Computed values

SnSi2CGe2 (Imm2), (010) surface, 7.7 Å film by PBEsol → work function Φ 5.0 eV
Nb3Mo4(001) surface (C2/m, no. 12), thickness t = 21.3 Å by r2SCAN+rVV10 → work function Φ 3.7 eV